DFT results

We ran DD-r2SCANH on GaAlZnSe3Te [P1] and found that its calculated band gap is 2.96 eV.
We ran r2SCAN+rVV10 on ZrAgCu [P-6m2] and found that its calculated band gap is 0.00 eV.
We ran hybrid DFT (HSE06) on Zr2PdP3 [P-4m2] and found that its calculated band gap is 0.00 eV.
We ran hybrid DFT (HSE06) on magnesium selenate [I-4] and found that its calculated band gap is 6.27 eV.
We ran hybrid DFT (HSE06) on silver tetracyanoborate [P-43m] (+2.25% uniaxial strain along [111], other dimensions held) and found that its calculated band gap is 6.04 eV.
We ran hybrid DFT (HSE06) on AgBa2O2I [R-3m] and found that its calculated band gap is 3.91 eV.
When LiAg2NbSe3S [Cm] is calculated with hybrid DFT (HSE06), the calculated band gap is 2.12 eV.
When GeTiO4 [P21/c] is calculated with DFT-PBEsol, the calculated band gap is 1.48 eV.
When wurtzite ZnSe [P63mc] is calculated with hybrid DFT (HSE06), the calculated band gap is 2.48 eV. In the lab, ZnSe (P63mc) shows a band gap of 2.8 eV (wurtzite, 0 K, direct).
We ran HSE12s on CaInN [P4/nmm] and found that its calculated band gap is 0.00 eV.
When SiGe3O8 [C2/m] is calculated with r2SCANh, the calculated band gap is 4.19 eV.
When Ag5Al [P4/mmm] (at 6 GPa) is calculated with HISS, the calculated band gap is 0.00 eV.
We ran hybrid DFT (HSE06) on boron nitride [Fmm2] (-1% biaxial strain in the (010) plane) and found that its calculated band gap is 4.68 eV. As measured, unstrained BN (phase not stated) has a band gap of 6.4 eV (300 K, indirect).
When beryllium cadmium selenide (BeCdSe2) [Pmc21] is calculated with hybrid DFT (HSE06), the calculated band gap is 2.51 eV.
We ran hybrid DFT (HSE06) on the Hf-Pd-Ag compound Hf2PdAg3 [P4mm] and found that its calculated band gap is 0.00 eV.
When La6Te4SO [C2/m] (at 8 GPa) is calculated with hybrid DFT (HSE06), the calculated band gap is 0.00 eV.
When Al2Sc2InYN6 [Cm] (+4.5% shear strain between [001] and [010]) is calculated with hybrid DFT (HSE06), the calculated band gap is 2.11 eV.
When caesium bromide [P63/mmc] (started as P63/mmc) is calculated with GW (G0W0 from HSE06), the calculated band gap is 6.73 eV. Experimentally, CsBr (Pm-3m) has a band gap of 7.3 eV.
When BeCdSeTe [Pmm2] (+0.5% uniaxial strain along [001]) is calculated with PBEsol0, the calculated band gap is 2.39 eV.
We ran hybrid DFT (HSE06) on magnesium cadmium zinc telluride (Mg2Cd2ZnTe5) [R3m] and found that its calculated band gap is 1.98 eV.
We ran OFR2 on In4AsP3 [Pm-3m] (+2% uniaxial strain along [110], other dimensions held) and found that its calculated band gap is 0.00 eV.
We ran TASK on the Ti-Pd compound TiPd4 [I4/m] (on the lattice of CrPd4) and found that its calculated band gap is 0.00 eV.
When cadmium germanium nitride [I-42d] (+1.6% biaxial strain in the (001) plane) is calculated with hybrid DFT (HSE06), the calculated band gap is 1.96 eV.
We ran SCAN+rVV10 on CuAuSb2Se4 [I-4] and found that its calculated band gap is 0.23 eV.